DFT results

Calculations on an Au-on-Ir substitution (Au(Ir)) in intermetallic IrCo5Ni in I4mm (substitution level 1/5) with r2SCAN+rVV10 (remark: doubtful: it includes the strain energy of another functional's geometry) yield a substitutional energy of 0.56 eV.

With AM05, we obtain for a Ga-on-Co substitution (Ga(Co)) (9-fold site) in intermetallic HfCoAl in P31m (substitution level 1/9) a DOS near EF (about ±0.4 eV) of 0.636 states/eV per atom.

With DFT (LDA), we obtain for intermetallic Y3Cu in P4/mmm (remark: doubtful: it includes the strain energy of another functional's geometry) a formation enthalpy of 0.00 eV/atom.

Calculations on the intermetallic La4RuAu(010) surface in C2/c (d_slab = 12.7 Å) with DFT (PBEsol) yield a surface energy γ of 0.66 J/m².

With hybrid DFT (HSE06), we obtain for the CuAlSeTe(010) surface in Cc (d_slab = 8.2 Å) a mean nearest-neighbour distance of 2.439 Å, a height difference between the highest and lowest nuclei in the film of 7.021 Å and a shortest interatomic contact of 2.389 Å.

Calculations on the (010) facet of gallium sulfide Ga2S3 in Cm (d_slab = 5.5 Å) with HSEsol yield an ionization potential (IP) of 6.27 eV.

With hybrid DFT (HSE06), we obtain for a P-on-Se substitution (P(Se)) (site 3 of 3) in Sb2Se3 in P2_1/m (substitution level 1/24) (remark: doubtful: the cells may differ in a second way, such as a distortion that only some of them made, so their differences needn't come from the stated change) a calculated max. energy gap near EF of 0.835 eV. In the lab, undoped Sb2Se3 (phase not stated) shows a band gap of 1.2 eV (direct, approximate).

With SCAN, we obtain for a neutral Mg self-interstitial (Mg(i)) in intermetallic SrMgAl3 in I-4m2 (supercell size: 45 atoms) a DOS near EF (about ±0.4 eV) of 0.285 states/eV per atom.

With DFT (PBEsol), we obtain for a neutral La vacancy (site 1 of 5) in La14InSn in P4/mmm (32-atom cell) a DOS near EF (about ±0.4 eV) of 1.378 states/eV per atom.

Calculations on a Sb-on-Se substitution (Sb(Se)) in K5CoSeO2 in P4/mmm (substitution level 1/4) with DFT (r2SCAN) yield a calculated max. energy gap near EF of 0.891 eV and a calculated energy of the lowest unoccupied state relative to the highest occupied state of 0.000 eV.

With DFT (r2SCAN), we obtain for the intermetallic Sr5Ca2(001) surface in C2/c (d_slab = 10.6 Å) a DOS near EF (about ±0.2 eV) of 1.392 states/eV per atom.

Calculations on the BeZn2Se2Te(11-20) surface in P3m1 (d_slab = 6.0 Å) with DFT (PBEsol) yield a surface energy γ of 0.46 J/m².

Calculations on the (001) facet of hafnium vanadium germanide HfVGe in P4/nmm (d_slab = 7.2 Å) with WC yield a DOS near EF (about ±0.2 eV) of 1.407 states/eV per atom.

With r2SCAN+D3(BJ), we obtain for a nanosheet of VOBr2 in Immm (N = 3 layers) a magnetic moment of 0.25 μB/atom.

With DFT (r2SCAN), we obtain for Y3Lu3Ru4Ni2 in I4/mmm a K0 of 115 GPa.

With hybrid DFT (HSE06), we obtain for the (100) facet of strontium platinum aluminum silicide SrPtAl2Si in I4mm (d_slab = 12.6 Å) (remark: doubtful: it includes the strain energy of another functional's geometry) a surface energy γ of 1.16 J/m².